amorphous Si3N4 film surface with NH2 and NH site densities of 4.3 and 4.3 nm⁻², respectively, (tert-butyl)phosphine adsorbed, 1.16 nm² periodic slab model / transition-state theory on ωB97M-V//r²SCAN+rVV10 (remark: not checked against measurements; one patch of a glass that a learned potential made; the slab has a lower form) / Arrhenius E_des for intact molecular desorption at 250 °C: 0.47 eV / 150 °C rate constant for desorption as the intact molecule, as log10(k/s⁻¹): 10.6 / 250 °C rate constant for desorption as the intact molecule, as log10(k/s⁻¹): 11.7 / 350 °C rate constant for desorption as the intact molecule, as log10(k/s⁻¹): 12.4 / 450 °C rate constant for desorption as the intact molecule, as log10(k/s⁻¹): 12.9